Computed values

gas-phase ligand exchange between ZrCl4 and SiH(CH3)3 to form ZrHCl3 and SiCl(CH3)3 | transition-state theory with Eckart tunneling on CCSD(T)//ωB97X-D3(BJ) (remark: not checked against measurements; its basis overbinds saddles with such heavy atoms, so the barrier is probably too low) | log₁₀ of the second-order rate constant (cm³ molecule⁻¹ s⁻¹) in the infinite-pressure limit at 100 °C -28.1 | log₁₀ of the second-order rate constant (cm³ molecule⁻¹ s⁻¹) in the infinite-pressure limit at 200 °C -25.2 | log₁₀ of the second-order rate constant (cm³ molecule⁻¹ s⁻¹) in the infinite-pressure limit at 300 °C -23.4 | log₁₀ of the second-order rate constant (cm³ molecule⁻¹ s⁻¹) in the infinite-pressure limit at 400 °C -22.0